First-principles data

Task: estimate the r2SCAN+rVV10 result for the (010) surface of MnGa2O4 (C2/m) (4.5 Å film) (remark: not the ground state; doubtful: it includes the strain energy of another functional's geometry).
Answer: surface formation energy 1.64 J m⁻²

Task: estimate the SOGGA result for the (101) surface of Sc5Ag4Zn (P4/mmm) (13.2 Å film) (remark: doubtful: it includes the strain energy of another functional's geometry).
Answer: surface formation energy 1.64 J m⁻²

Task: estimate the DFT (r2SCAN) result for a (111)-oriented surface of K2IrBr6 (potassium hexabromoiridate) (Fm-3m) (slab thickness = 17.6 Å).
Answer: surface formation energy 0.10 J m⁻²

Q: What does DFT (PBEsol) give for the (10-10) Fe2CoNi3 surface (P-3m1) (slab thickness = 6.4 Å)?
A: The surface formation energy is 2.73 J m⁻².

Task: estimate the DFT (r2SCAN) result for the (010) FrZnI3 surface (Cmc2_1) (slab thickness = 14.7 Å).
Answer: surface formation energy 0.06 J m⁻²

Q: What does MACE-MPA-0 (machine-learned potential) give for the (110) surface of MgTaIrZn (F-43m) (13.3 Å film)?
A: The surface formation energy is 1.44 J m⁻².

Task: estimate the DFT (PBEsol) result for the (11-20) Ti4AlSiC2 surface (P-6m2) (slab thickness = 6.1 Å).
Answer: surface formation energy 2.66 J m⁻²

Q: What does HSE12s give for the (11-20) HfZrBiSb surface (P-3m1) (slab thickness = 10.3 Å) (remark: doubtful: it includes the strain energy of another functional's geometry)?
A: The surface formation energy is 1.18 J m⁻².

Task: estimate the DFT (LDA) result for a (100)-oriented surface of BaS3 (barium trisulfide) (Aea2) (slab thickness = 6.8 Å) (remark: doubtful: it includes the strain energy of another functional's geometry).
Answer: surface formation energy 0.35 J m⁻²

Q: What does r2SCAN+SOC give for the (001) V2Mo13 surface (P-1) (slab thickness = 12.7 Å) (remark: doubtful: it includes the strain energy of another functional's geometry)?
A: The surface formation energy is 3.46 J m⁻².

Task: estimate the DFT (PBEsol) result for the (11-20) CuHfNS surface (R-3m) (slab thickness = 5.4 Å).
Answer: surface formation energy 1.32 J m⁻²

Task: estimate the rVV10 result for the (100) LaRhPdP2 surface (P4/nmm) (slab thickness = 4.2 Å) (remark: doubtful: it includes the strain energy of another functional's geometry).
Answer: surface formation energy 1.26 J m⁻²